First-principles data

formula	symmetry	case	theory	result
TiMnRhGe	F-43m	-	DFT-r2SCAN	electron effective mass m* 3.03 m₀
Al4CO4	I-4	-	DFT-r2SCAN	calculated E$_g$^dir 4.154 eV
PdSnSe$_4$	C2/m	-	vdW-DF2	volume per atom 26.8 Å3/atom
Ag$_4$Cd$_2$InGa	Cmmm	-	PET-OMat-S (machine-learned potential)	shear modulus (VRH average) 10.66 GPa; E$_{Hill}$ 30.27 GPa; ν$_{VRH}$ 0.419; longitudinal acoustic velocity (polycrystalline average) 2.929 km/s; polycrystalline transverse sound velocity 1.092 km/s; θ$_D$ from elastic constants 137.1 K
double perovskite NaLa$_2$TaO$_6$	-	uniaxial strain ∥ [100]: +1%	DFT-PBEsol	ε(0) 28.9
YLuGe2O7	C2	-	MACE-MPA-0 (machine-learned potential)	shear modulus (VRH average) 46.47 GPa; E$_{Hill}$ 124.2 GPa; ν$_{VRH}$ 0.336; longitudinal acoustic velocity (polycrystalline average) 5.799 km/s; polycrystalline transverse sound velocity 2.882 km/s; θ$_D$ from elastic constants 398.9 K
LaThN$_2$I	P2$_1$/m	at p = 1 GPa	DFT-HSE06	maximum distance from La to its first-shell neighbors 2.493 Å; relative volume change -2.153 %
Cu$_2$ZnSnS$_3$Se	P1	uniaxial strain ∥ [010]: +2%	PET-OMAD-S+D3(BJ) (machine-learned potential)	volume per atom 19.6 Å3/atom
Cu$_3$Sn	P6$_3$/mmc	+2% biaxial strain parallel to (0001), zero out-of-plane strain	DFT (LDA)	density of states within about 0.2 eV of the Fermi energy 0.282 states/eV per atom; total energy per atom referenced to zero strain 9.087 meV atom⁻¹; mean biaxial stress (tension positive) 5.117 GPa
BaAg$_2$As$_2$	P4/mmm	-	WC	density of states within about 0.2 eV of the Fermi energy 0.392 states/eV per atom
GaAlPSb	Pmm2	(010) biaxial strain, ε = +1%	DFT-r2SCAN	lowest optical phonon frequency at Γ (imaginary shown as negative) 89.02 1/cm; orientation-averaged phonon thermal conductivity at 300 K 29.23 W m⁻¹ K⁻¹; average κ$_L$ at 300 K (isotopically pure) 30.10 W m⁻¹ K⁻¹
SnS2	P21	-	WC	volume per atom 27.1 Å3/atom